First-principles data

ZrTiCl6 (space group C2, No. 5) was studied in r²SCAN+rVV10, where its magnetization M equals 0.00 μ_B/atom.
Within r2SCAN, ScHfIr6 (space group P4/mmm) is found to have a magnetization M of 0.00 μ_B/atom.
KAgH2 (space group I4/mcm, No. 140) was studied in r2SCAN, where its magnetization M equals 0.00 μ_B/atom.
CuO (copper(II) oxide) (space group P4_2/mmc, No. 131) was studied in PBE, where its magnetization M equals 0.00 μ_B/atom.
Na2CdS2 (space group Ibam, No. 72) was studied in r²SCANh, where its magnetization M equals 0.00 μ_B/atom.
Within r2SCAN, BaPdTe (space group P213) is found to have a magnetization M of 0.00 μ_B/atom.
Within r2SCAN, CaAu4Al8 (space group I4/mmm) is found to have a magnetization M of 0.00 μ_B/atom.
GeTa3Se6 (space group P6_3/mcm, No. 193) was studied in r2SCAN, where its magnetization M equals 0.00 μ_B/atom.
Co3FeSe8 (space group R-3, No. 148) was studied in r2SCAN, where its magnetization M equals 0.25 μ_B/atom.
ZnTe (zinc telluride) was studied in HSEsol, where its magnetization M equals 0.00 μ_B/atom.
Sc2RhPd (space group Fm-3m, No. 225) was studied in PBE, where its magnetization M equals 0.00 μ_B/atom.
LiCoBe4 (space group F-43m, No. 216) was studied in r2SCAN, where its magnetization M equals 0.00 μ_B/atom.
LiMo2O4 (space group R3m, No. 160) was studied in r2SCAN (remark: the magnetic order is undecided), where its magnetization M equals 0.00 μ_B/atom.
PbLuAuSe3 (space group P-1) was studied in rev-vdW-DF2, where its magnetization M equals 0.00 μ_B/atom.
La2WMoN6 (space group R3, No. 146) was studied in r²SCAN+rVV10, where its magnetization M equals 0.00 μ_B/atom.
Pb2MnWO6 (lead manganese tungstate) (space group R-3, No. 148) was studied in r²SCAN+U, where its magnetization M equals 0.00 μ_B/atom.